First-principles data

compound & symmetry & method & splitting of the top two valence bands [eV] \\
\hline
Rb3Pm2ScTe6 & C2/m & r²SCAN+rVV10 & 0.00 \\
KPrGeS4 & P21 & r²SCAN+rVV10 & 0.14 \\
In3GaN4 & Cm & DFT (r2SCAN) & 0.01 \\
C4H10ClN & Pnma & r²SCAN+rVV10 & 0.00 \\
Ba(N3)Br & P21/m & DFT (r2SCAN) & 0.00 \\
FrBrF2 & R-3m & DFT (r2SCAN) & 0.00 \\
CsPaF6 & R-3 & DFT (r2SCAN) & 0.10 \\
C15H10O2 & P-1 & r²SCAN+rVV10 & 0.03 \\
Cu2PdCl4 & I4/m & DFT (r2SCAN) & 0.00 \\
Y2Te3 & P21/m & r²SCAN+rVV10 & 0.01 \\
Ba4B2ON4 & Cmce & DFT (r2SCAN) & 0.00 \\
C18H4F10N2O & P1 & r²SCAN+rVV10 & 0.55 \\